{"compound": "Mg5Zn3O8", "space_group": "I4/mmm, tetragonal", "method": "PET-MAD-S 1.6 (machine-learned potential)", "mixing energy relative to ZnO and MgO in the Fm-3m structure [meV/atom]": -3.682}
{"compound": "Mg3ZnO4", "space_group": "Pm-3m, cubic", "method": "r2SCAN meta-GGA", "mixing energy relative to ZnO and MgO in the Fm-3m structure [meV/atom]": -2.303}